## CuFe3Pt4 (P4/mmm)
PBEsol results
energy of formation: -0.20 eV per atom

## Al2C3Th2 (Pnnm), (010) face, 17.3 Å thick layer
optPBE-vdW results
work function: 3.38 eV

## Lu2Mg3N3O3Sc (C2/m)
HISS results
hole mass (harmonic mean over directions): 0.350 m_e
shear modulus (Hill average): 142.8 GPa
Young's modulus (Hill average): 340.4 GPa
highest zone-centre vibration of the computed cell: 670.2 cm⁻¹
energy of mixing from MgScNO and MgLuNO in the P4/mmm structure: 9.940 meV/atom
Poisson's ratio (Hill average): 0.192

## Cu3SbTe4 (Pmn21), Sn-on-Sb substitution, 1 of 4 replaced
PBEsol results
substitution energy: -0.74 eV

## AsTe3Y4 (I4/mmm), (100) face, 12.0 Å thick layer
rev-vdW-DF2 results
density of states within about 0.2 eV of the Fermi level: 0.548 states/eV per atom

## CuGe2Hf (P4/nmm)
r2SCAN results
volume: 16.1 Å³ per atom

## ZrSnS2Se2 (P-1), Al substituting for Sn, 1 in 4
r²SCAN+D3(BJ) results
substitution energy: -0.66 eV

## As4Ga7P2Sb (Cm), neutral P-on-Ga antisite defect (site 7 of 7), 42-atom simulation cell
HSE06 results
calculated widest gap near the Fermi level: 0.402 eV
calculated gap between filled and empty levels: 0.402 eV

## chalcopyrite zinc tin diphosphide, Si-on-P substitution, 1 of 16 replaced
PBEsol results
remark: doubtful
net spin moment of the cell: 0.162 μB
largest spin moment on one atom: 0.034 μB

## MnNa2Se4Si (P-4), neutral Mn monovacancy (site 2 of 2), 32-atom simulation cell
GW (G₀W₀@r²SCAN) results
calculated widest gap near the Fermi level: 1.949 eV

## STe2Zn3 (P63mc)
HSE06 results
calculated widest gap near the Fermi level: 1.335 eV
calculated gap between filled and empty levels: 1.335 eV

## CaI4Li2 (C2/m)
LDA results
remark: doubtful: it includes the strain energy of another functional's geometry
energy of formation: -1.66 eV per atom

## Ca3Mg3Ni4O12 (Cmmm)
HSE06 results
net moment: 0.18 μB per atom

## NiO4Rb4 (C2/m), (010) face, 12.7 Å thick layer
HSE06 results
net moment: 0.22 μB per atom

## Ge4LaNi6 (P-6m2), As-on-Ge substitution (9-fold site), 1 of 12 replaced
SOGGA results
density of states within about 0.4 eV of the Fermi level: 0.590 states/eV per atom

## TaSi2 (tantalum disilicide) (P3212), Pb-on-Ta substitution, 1 of 9 replaced
HSE06 results
remark: doubtful: it includes the strain energy of another functional's geometry
substitution energy: 6.83 eV